Computed values

Mg-substituted SiGe (F-43m, 3.12% Mg occupancy on the Ge site, 7.3×10²⁰ cm⁻³) (ordered alloy, periodic dopants in charge state q = 0, undoped lattice parameters from r2SCAN, w/o SOC) was studied in HSE06 on r2SCAN geometries (remark: not checked against measurements; unreliable, as the coarse k-mesh may polarize the carriers falsely; its carriers are neither clearly free nor bound), where its CBM exchange splitting ΔEex (minority − majority) equals 0.017 eV.